Simulation summary

| Formula | Symmetry | System | Theory | Result |
|---|---|---|---|---|
| (010)-oriented ordered Pt$_2$Ge$_{0.5}$Si$_{0.5}$ surface | C2/m | 8.0 Å thick film | PET-OMAD-S (machine-learned potential) | surface energy 1.65 J/m² |
| HfTiSi2 | Pmc21 | (010) surface, 5.1 Å film | GGA-PBE | density of states within about 0.2 eV of the Fermi level 1.112 states/eV per atom |
| infinite-layer CaCuO$_2$ | - | - | GGA-PBE | density of states within about 0.4 eV of the Fermi level 0.180 states/eV per atom |
| (10$\bar{1}$0)-oriented Fe$_2$Ni surface | P$\bar{3}$m1 | 3.5 Å thick film | GGA-PBEsol | computed band gap 0.00 eV |
| (11$\bar{2}$0)-oriented Ga$_2$Al$_2$N$_3$P surface | P3m1 | 8.3 Å thick film | GGA-PBE | surface energy 0.75 J/m² |
| ordered Sc$_{0.25}$Ga$_{0.5}$Al$_{0.25}$N | P$\bar{4}$2m | neutral Al-on-Ga antisite (Al$_{Ga}$), 32-atom cell, chemical potentials of the pure elements | GGA-PBE | formation energy -1.78 eV |
| (010)-oriented TiVO$_4$ surface | Cmmm | 9.9 Å thick film | MACE-MPA-0 (machine-learned potential) | surface energy 0.42 J/m² |
| lithium-intercalated graphite (LiC$_6$) | - | (10$\bar{1}$0) facet, 14.9 Å thick film | GGA-PBEsol | density of states within about 0.2 eV of the Fermi level 0.243 states/eV per atom |